Calculated properties

Pd3Zn in I4/mmm | r²SCAN | shear modulus G 41 GPa | Young's modulus 114 GPa
LiNbB4 in P6/mmm | r²SCAN | shear modulus G 121 GPa | Young's modulus 287 GPa
Mn16O31 in Fmm2 | r2SCAN+U | shear modulus G 113 GPa | Young's modulus 290 GPa
YIrSn in P-62m | r2SCAN+rVV10 | shear modulus G 46 GPa | Young's modulus 124 GPa
Cs2Nb3Tc3Se6 in P-6 | r2SCAN+rVV10 | shear modulus G 19 GPa | Young's modulus 48 GPa
Re3C in P-3m1 | r²SCAN | shear modulus G 243 GPa | Young's modulus 610 GPa
Y2AuZn2Sn in P3m1 | r²SCAN | shear modulus G 41 GPa | Young's modulus 105 GPa
ordered TiTa0.5Nb0.5 in F-43m | PBE | shear modulus G 28 GPa | Young's modulus 79 GPa
Zr2CoH5 in I4cm | PBE | shear modulus G 67 GPa | Young's modulus 174 GPa
Ba2Al4GeSi3 in P4mm | r²SCAN | shear modulus G 24 GPa | Young's modulus 63 GPa
RhAsS in P213 | r²SCAN | shear modulus G 102 GPa | Young's modulus 252 GPa
Os2TiGa in Fm-3m | r²SCAN | shear modulus G 123.5 GPa | Young's modulus 321 GPa
YRe2B2 in Fddd, non-spin-polarized | r²SCAN | shear modulus G 64 GPa | Young's modulus 174 GPa
RbGd2CuSe4 in Cmcm | r2SCAN+rVV10 | shear modulus G 28 GPa | Young's modulus 70 GPa
Ba2PbTiO6 in Fm-3m | PBE | shear modulus G 77.8 GPa | Young's modulus 195 GPa
GdTiSi in P4/nmm | r²SCAN | shear modulus G 55.5 GPa | Young's modulus 137 GPa
Tl4PbTe3 in R-3m | r2SCAN+rVV10 | shear modulus G 15 GPa | Young's modulus 38 GPa
K3Au4Te4 in P-6m2, non-spin-polarized | r2SCAN+rVV10 | shear modulus G 12.3 GPa | Young's modulus 32.6 GPa
Gd2Ir7 in R-3m | r²SCAN | shear modulus G 85 GPa | Young's modulus 227 GPa
Mg3Pd4Pt2Cu3 in P-4m2 | r²SCAN | shear modulus G 46 GPa | Young's modulus 124 GPa
monoclinic Na3YCl6 in P21/c | r²SCAN | shear modulus G 10.8 GPa | Young's modulus 28 GPa
LiScZn2Ge2 in P-3m1 | r²SCAN | shear modulus G 49.5 GPa | Young's modulus 122 GPa
Nb7B4C4 in Immm | PBE | shear modulus G 190.2 GPa | Young's modulus 466 GPa
Rb2Pt3Te4 in Fmmm | r2SCAN+rVV10 | shear modulus G 9.2 GPa | Young's modulus 24.4 GPa